DFT results

HSE06 hybrid DFT gives orthorhombic Sn3Fe6TiHf2 in Immm a volume per atom of 14.1 Å^3/atom.